According to r2SCAN+U, Mn2Fe8O5(PO4)5 in C2/c has a formation enthalpy of -2.12 eV atom⁻¹.